Calculated properties

When CBr4 (space group I-42m) is calculated with LDA, the calculated direct gap E_g,dir is 2.820 eV.